Simulation summary

## cubic platinum in Fm-3m, Ru_Pt at the (111) intrinsic stacking fault
r2SCAN meta-GGA results
magnetic moment of the ruthenium atom on the lattice site closest to the fault: 1.75 μ_B
μ(Ru) far from the fault: 1.58 μ_B

## C at the coincidence boundary between Ir (111) and TiN (001), area per solute 1.02 nm², supercell with 16:11 surface cells, rotation angle 4.3°, in-plane strains in TiN of 3.6% and 0.3%
r2SCAN meta-GGA results
remark: not checked against measurements; an idealized interface, with no sites tried inside the TiN
surface segregation energy of an interstitial solute from bulk Ir onto the Ir fracture surface (< 0 when bound): -2.42 eV

## zinc-blende AlP in F-43m, W on Al's site, charge +1, 2 unpaired electrons, no free-carrier scattering
r²SCAN + T-matrix and Boltzmann transport results
remark: this method missed its lab check on dopants that give free carriers; the defect's scattering is probably a little low; leaves out scattering by the defect's spin or reorientation
κ<sub>L</sub> at 300 K with 1 × 10¹⁷ defects/cm³: 105 W/mK
lattice component of the thermal conductivity at 300 K with 1 × 10¹⁸ defects per cm³: 98.3 W/mK
lattice heat conductivity for 1 × 10¹⁹ defects per cubic centimeter at 300 K: 76.5 W/mK
lattice thermal conductivity at 300 K for a defect concentration of 1 × 10²⁰ cm⁻³: 36.8 W/mK
κ<sub>lat</sub>(300 K) at a defect concentration of 1×10²¹ cm⁻³: 10.4 W/mK

## Co impurity at a Σ19 [1-10](331) symmetric tilt GB in fcc Cu, X_Cu substitutional at the GB, distance to GB plane 3.5 Å, one X atom per 1.11 nm²
r2SCAN meta-GGA results
remark: this method missed its lab check
ΔE<sub>seg</sub> (bulk Cu substitutional reference, negative = exothermic segregation): 0.01 eV

## reaction RuCp2(g) + AlH3(N(CH3)3)(g) → RuAl(s) + 2 CpH(g) + N(CH3)3(g) + 1/2 H2(g)
rev-vdW-DF2 results
remark: this method missed its lab check, putting depositions too far uphill
reaction energy (electronic): -1.21 eV
free energy of reaction, ΔG<sub>r</sub>, at 200 °C and a partial pressure of 1 bar for each gas: -2.27 eV
free energy of reaction, ΔG<sub>r</sub>, at 300 °C and a partial pressure of 1 bar for each gas: -2.50 eV
free energy of reaction, ΔG<sub>r</sub>, at 400 °C and a partial pressure of 1 bar for each gas: -2.73 eV

## gaseous Al(C2H5)2(EtCp), 10 Pa in 100 Pa N<sub>2</sub>
unimolecular rate theory on ωB97M-V//PBE0-D3(BJ) results
remark: this method missed its lab check on main-group rates
base-10 logarithm of the total one-step unimolecular dissociation rate in s⁻¹ at 100 °C: -10.4
base-10 logarithm of the total one-step unimolecular dissociation rate in s⁻¹ at 200 °C: -5.4
base-10 logarithm of the total one-step unimolecular dissociation rate in s⁻¹ at 300 °C: -2.2
base-10 logarithm of the total one-step unimolecular dissociation rate in s⁻¹ at 400 °C: 0.2
T(k<sub>tot</sub> = 0.01 s⁻¹) for one-step unimolecular decomposition: 305 °C

## beta-silicon nitride in P6<sub>3</sub>/m, substitutional Cr impurity at the Si site (Cr<sub>Si</sub>), charge 0, spin 1, about Cs symmetry, nucleus: N with 2 Si at 1.73 Å and 1 Cr at 1.79 Å, 1.79 Å from the atom with the most spin
r²SCAN on HSE06 geometries results
e²Qq/h (¹⁴N): -1.10 MHz
spin-up minus spin-down electron count in the atom's Voronoi cell: -0.024 electrons

## Cl-terminated Si(100)-(2×1), one Cl per surface dimer atom, Si2H6 adsorbed, 1.18 nm² supercell
r²SCAN+rVV10 results
remark: a lower, reacted state exists
dipole moment change per cell upon adsorption (positive end outward = positive): -0.03 e Å
zero-point vibrational energy correction to E<sub>ads</sub>: 0.02 eV
ΔS<sub>ads</sub> (harmonic, 250 °C, 1 bar): -124 J/(mol K)

## Σ27 (115)[1-10] symmetric tilt grain boundary in rock-salt TaC
r2SCAN meta-GGA results
shortest C–C interatomic distance: 1.48 Å
minimum C–Ta separation: 2.05 Å
shortest Ta–Ta interatomic distance: 2.96 Å

## amorphous HfO<sub>2</sub> surface with an OH density of 6.7 nm⁻², acetic acid adsorbed, 1.19 nm² supercell
transition-state theory on rev-vdW-DF2//r²SCAN+rVV10 results
remark: not checked against measurements; one patch of a glass that a learned potential made
Arrhenius activation energy for molecular desorption (250 °C): 1.07 eV
log10[k<sub>des</sub>,mol (s⁻¹)] at 150 °C: 4.8
log10[k<sub>des</sub>,mol (s⁻¹)] at 250 °C: 7.2
log10[k<sub>des</sub>,mol (s⁻¹)] at 350 °C: 8.9
log10[k<sub>des</sub>,mol (s⁻¹)] at 450 °C: 10.0

## isolated neutral Rb–Bi atom pair, lowest-energy state found, zero impact parameter, as a function of c.m. collision energy
scalar-relativistic LDA results
remark: not checked against measurements; lacks spin-orbit coupling, which matters here
internuclear separation at closest approach for E = 1 eV: 2.394 Å
internuclear separation at closest approach for E = 3 eV: 2.169 Å
internuclear separation at closest approach for E = 10 eV: 1.879 Å
internuclear separation at closest approach for E = 30 eV: 1.588 Å
internuclear separation at closest approach for E = 100 eV: 1.263 Å

## native-oxide Si-H bond rupture by NH<sub>3</sub> in aqueous media (Si(OSiH<sub>3</sub>)<sub>3</sub>-H cluster model of the oxide on silicon), 3 added explicit waters, c(etchant) = 1 mol/L, along the associative path
PBE0-D3(BJ)/SMD//B3LYP-D4 results
remark: this method missed its lab check; the change with temperature is unreliable
log10 k (Eyring, per bond, k in s⁻¹, 80 °C, 1 M etchant): -8.1

## amorphous phase of In-Ga-Zn-O with 1:2:1 cation stoichiometry, In atom (neighbours O at 2.11, 2.19, 2.19, 2.26, 2.29 and 2.35 Å; nearest metal Ga at 3.12 Å; 4.2 Å from the defect) at an O vacancy holding one H (charge 0; as H on metal; the missing O was bonded to 1 In and 2 Ga; nearest metals In at 1.7 Å, Ga at 1.8 Å, In at 2.7 Å, Ga at 2.8 Å and Ga at 3.3 Å)
HSE06 on r²SCAN geometries results
remark: not checked against measurements; a learned potential made the glass; it may ionize in a larger cell; this method's Ga and In couplings were 30 to 70% too small in two measured radicals; the isotropic part lacks core polarization; this form is never the stable one in HSE06
¹¹⁵In Fermi contact hyperfine coupling: 136 MHz
¹¹⁵In hyperfine interaction along the principal axis of weakest coupling: 133 MHz
¹¹⁵In A-tensor principal value (middle by absolute value): 134 MHz
largest-magnitude principal value of the ¹¹⁵In hyperfine tensor: 142 MHz

## Ag_2/O-TiN(111) (full O layer on the next N sites), lowest total energy among the structures sampled, no cluster-surface reaction
RPBE results
remark: the same calculation in r2SCAN+rVV10 missed its lab check; a cluster changed between flat and heaped in this method; an idealized termination
binding energy per atom relative to isolated adatoms (positive = bound): 0.34 eV
detachment energy of one atom to an isolated adatom: 0.68 eV
E<sub>f</sub>/atom, referenced to the bulk metal: 1.14 eV
energy released per atom on forming the adsorbed cluster from free gas-phase atoms (positive if exothermic): 0.87 eV

## zinc-blende Si<sub>0.5</sub>Ge<sub>0.5</sub>, H–P complex (H<sub>i</sub>–P<sub>Si</sub>), an ordered alloy, charge +1, spin 1/2, about C3v symmetry, nucleus: Ge with 4 Si at 2.39 to 2.40 Å, 3.62 Å from the atom with the most spin, mean of 3 alike
DD-PBE0 on HSE06 geometries results
remark: this charge is never the stable one; the isotropic part lacks core polarization
isotropic ⁷³Ge hyperfine constant: -10.9 MHz
⁷³Ge anisotropic hf coupling A<sub>aniso</sub> (A∥ = A<sub>iso</sub> + 2A_aniso): -0.99 MHz

## gas-phase dissociative electron attachment e⁻ + MeSO3H → CH2SO2OH⁻ + H, parent molecule: methanesulfonic acid
r²SCAN-D4//ωB97X-D3(BJ) results
remark: not checked against measurements
thermochemical reaction threshold ΔE(0 K): 2.05 eV

## w-Zn<sub>0.67</sub>Mg<sub>0.33</sub>O with 4.17% Sn and 4.17% compensating vacancies on the cation sublattice, 0 GPa, Zn<sub>28</sub>Mg<sub>16</sub>Sn<sub>2</sub>O<sub>48</sub> quasirandom supercell, single configuration
r²SCAN+rVV10 results
remark: not checked against measurements
longitudinal acoustic velocity along c (open circuit): 5.79 km s⁻¹

## a-Ga<sub>2</sub>O<sub>3</sub>, Ga atom (bonded to 5 O; 2.57 Å from the defect) at interstitial H (charge +1; as a hydroxyl; nearest metals Ga at 2.2 Å, Ga at 2.3 Å, Ga at 2.6 Å, Ga at 2.9 Å and Ga at 2.9 Å)
LAK on r²SCAN geometries results
remark: such values missed their lab check; a learned potential made the glass; includes a lasting rearrangement of the glass
C_Q(⁷¹Ga): 14.3 MHz

## ZnO (space group P63mc) doped with 1.2×10²¹ cm⁻³ Mo (2.78% of the Zn sublattice), neutral impurities periodically arranged on sites of 3m symmetry, undoped crystal's r2SCAN cell dimensions, no spin-orbit interaction
TASK on r²SCAN geometries results
remark: the same calculation in HSE06 missed its lab check; dopant states pin the Fermi level, so the carrier count is an estimate
rigid-band optical mass m*<sub>opt</sub> along c of the undoped crystal at matched electron density: 0.508 mₑ
Drude effective mass transverse to the c axis of the dopant-free host with the same number of electrons in rigid bands: 0.530 mₑ

## loss of one O atom from adsorbed HCOOH to the Rh(111) surface, leaving CHOH* and O*
RPBE//rev-vdW-DF2 results
E<sub>TS</sub> − E<sub>IS</sub>, with the adsorbed reactant as initial state: 1.30 eV
apparent activation energy relative to the gas-phase reactant: 1.21 eV

## aqueous-phase peracetic acid oxidation of the Ge-Si bond in a GeH(GeH<sub>3</sub>)<sub>2</sub>-SiH<sub>3</sub> cluster representing SiGe, 3 additional explicit water molecules, 1 M etchant, single-step oxidation
ωB97M-V/SMD//B3LYP-D4 results
remark: this method missed its lab check; ωB97M-V's barriers for Ge and SiGe are far above those from measured etch rates
ΔG‡ at 25 °C (maximum rise in G from the reactants or any prior minimum): 110.3 kJ mol⁻¹
log10 k (Eyring, per bond, k in s⁻¹, 25 °C, 1 M etchant): -6.5
log k<sub>2</sub> (Eyring, per bond, k<sub>2</sub> in M⁻¹ s⁻¹, 25 °C, infinite dilution): -6.5

## amorphous SiO<sub>2</sub> with 4.1 Si-CH<sub>3</sub> groups/nm², C atom (in C4H10Al; bonded to 2 H, C and Al; one of 2 alike) of reacted AlEt3 (split into C4H10Al (on O) and C2H5 (on Si)), areal coverage of 0.69 per square nanometer
r²SCAN ΔSCF on r²SCAN+rVV10 geometries results
remark: not checked against measurements; one small patch, and a learned potential made the glass; other products may be lower
C 1s core-level shift vs. C bonded to 2 H, C and Al in gas-phase Al(C2H5)3: -0.27 eV
initial-state part of the C 1s shift (relative to C bonded to 2 H, C and Al in gaseous AlEt3): 0.37 eV
final-state (screening) part of the C 1s shift (relative to C bonded to 2 H, C and Al in gaseous AlEt3): -0.64 eV

## electron-induced ion-pair dissociation of gaseous Ir(CO)(PF<sub>3</sub>) into CO⁺ and Ir(PF<sub>3</sub>)⁻
PBE0-D3(BJ)//ωB97X-D3(BJ) results
remark: not checked against measurements; includes a large, rough spin-orbit shift; a ground state's spin is unsure
thermochemical reaction threshold ΔE(0 K): 15.00 eV

## orthorhombic NbReSi in Ima2, r2SCAN-optimized geometry with lattice parameters c < a < b
r²SCAN + spin-orbit coupling results
G/A (ballistic) across (001): 0.157 ×10¹⁵ S/m²
G/A (ballistic) across (100): 0.210 ×10¹⁵ S/m²
G/A (ballistic) across (010): 0.187 ×10¹⁵ S/m²
G/A (ballistic) across (110): 0.206 ×10¹⁵ S/m²
G/A (ballistic) across (101): 0.199 ×10¹⁵ S/m²
G/A (ballistic) across (011): 0.172 ×10¹⁵ S/m²

## SiBr<sub>2</sub> adsorbate on (021)-oriented C49 TiSi<sub>2</sub> terminated by its Si plane (lattice constants a < c < b)
rev-vdW-DF2 results
remark: this method missed its lab check on binding energies; some starts fell apart, so it may be short-lived
free energy of adsorption with harmonic vibrational contributions at 200 °C and 10 Pa: -0.83 eV
free energy of adsorption with harmonic vibrational contributions at 300 °C and 10 Pa: -0.57 eV
free energy of adsorption with harmonic vibrational contributions at 400 °C and 10 Pa: -0.30 eV

## the 180° domain wall on (010) in polar orthorhombic (Pca21) Hf0.5Zr0.5O2, with the tetragonal pattern reversed and the polar layers in register, which is locally Pbca, cations ordered in planes that alternate along b
r2SCAN meta-GGA results
remark: not checked against measurements
areal energy density of the domain wall: -18.9 mJ/m²
barrier to translate the whole wall by one step with each O remaining in its original cation tetrahedron: 595.4 mJ/m²
ΔP across the domain wall with O confined to its cation tetrahedron: 104.1 μC/cm2

## Ru(0001) with a terrace Cl coverage of 1.0 nm⁻², etch step *RuO + *Cl → RuOCl(g) (the Ru is an adatom, and takes Cl from the terrace), 1.01 nm² surface cell
r²SCAN+rVV10 results
ruthenium-chlorine distance in the transition-state geometry, for the bond that forms: 3.29 Å
Ru–Cl separation at the saddle point (shortest of 3 bonds broken in the reaction): 3.15 Å
length of the longest of 3 scissile Ru-Cl bonds in the transition-state geometry: 5.29 Å
lower bound on ν‡, the imaginary frequency at the saddle point: 101 cm-1

## monoclinic ordered Ga<sub>0.125</sub>Al<sub>0.875</sub>N in Cm, substitutional Be impurity at the Ga site (Be<sub>Ga</sub>), alloy with ordered site occupancies
r2SCAN meta-GGA results
closest beryllium–nitrogen distance, charge state 0: 1.71 Å
off-centre displacement of the Be atom at charge 0: 0.39 Å
closest beryllium–nitrogen distance, charge state -1: 1.83 Å
off-centre displacement of the Be atom at charge -1: 0.01 Å

## CaTiO<sub>3</sub> (perovskite, 8 f.u. cell, 7 Zr in place of Ti), single SQS cell, stress σ = 0, SG P-1, pseudocubic setting with a ≤ b ≤ c
PBEsol on r²SCAN+rVV10 geometries results
remark: not checked against measurements
mean Z*<sub>aa</sub>(Ca): 2.35 e
bb component of the Born effective charge tensor averaged over Ca sites: 2.43 e
average Born effective charge of Ca along the c axis: 2.46 e
mean Z*<sub>aa</sub>(Zr): 5.83 e
bb component of the Born effective charge tensor averaged over Zr sites: 5.93 e
average Born effective charge of Zr along the c axis: 5.93 e

## C in Fd-3m, interstitial H, net spin 1 μB at charge 0 and 0 μB at charge -1
HSE06 hybrid DFT results
remark: such energies were too low in their lab check
E<sub>em</sub>^vert (e⁻ capture, initial q = 0): 1.25 eV
vertical optical ionization energy, electron to the conduction band, initial charge state -1: 1.48 eV
classical (Franck-Condon) emission energy for radiative hole capture at charge -1: 3.82 eV
vertical optical transition energy for hole ionization at q = 0: 4.05 eV

## unsupported 6-cation-layer ZrO<sub>2</sub> (110) slab cleaved from the tetragonal P42/nmc phase, Miller indices referred to a 3.6 × 3.6 × 5.2 Å cell, NH substituted for O, 1 per 26 Å² surface cell on each side
r²SCAN+rVV10 results
remark: not checked against measurements; it may have no barrier to the lower form; sensitive to the arrangement of H; only metastable; the k-mesh can miss a band edge
E<sub>ea</sub> relative to the bulk conduction-band edge (mean of both sides): 2.55 eV

## the aqueous cleavage of the Si-N bond of Si(NH2)3-N(SiH3)2 (a cluster model of silicon nitride) by HF with H3PO4, 3 further explicit waters, etchant at 1 mol/L, its parts already together, associative path
PBE0-D3(BJ)/SMD//B3LYP-D4 results
remark: this method missed its lab check; in ωB97M-V/SMD it lies below a neighboring minimum, so is no barrier from that side
Gibbs energy ΔG of transition state 2 (transfer of hydrogen) relative to the infinitely separated reactants at 25 °C: -58.7 kJ mol⁻¹